Computed values

TiVPtTe6 (Cm); vdW-DF-cx (remark: doubtful: it includes the strain energy of another functional's geometry); ΔE<sub>f</sub> -0.39 eV/atom
ErAgPb (P-62m); DFT-PBEsol; lattice parameter a 7.403 Å; cell length c 4.575 Å; density 11.07 g/cc; mean NN distance 2.976 Å